First-principles data

| Formula | Space group | System | Method | Remark | Result |
|---|---|---|---|---|---|
| corundum (Al2O3) | - | complex formed by a H interstitial defect and a vacant Al site (H(i)–Vac(Al)) | r2SCAN | the host may rearrange around v_Al–H_i(-4); v_Al–H_i(-4) may not be converged | metastable transition level ε(4-/3-) measured from the VBM 5.11 eV |
| monoclinic ZrO2 | P21/c | complex formed by Zr-site Ga and O-site F (Ga(Zr)–F(O)) | HSE06 | - | metastable transition level ε(-/0) measured from the VBM 5.04 eV; metastable transition level ε(-/0) measured down from the CBM 0.16 eV; metastable transition level ε(2-/-) measured from the VBM 4.85 eV; metastable transition level ε(2-/-) measured down from the CBM 0.36 eV |